Simulation summary

Ge DB (O_3 back-bonds) with added H near the GeO2/Ge(111) interface, 5.9 Å into the a-GeO2 from interface 2
functional: HSE
remark: one site in one model; a lower structure may be missing; not checked against measurements
EB for H relative to H_i 4.7 Å into a-GeO2 (EF at Ge CBM, EB > 0 bound): 1.51 eV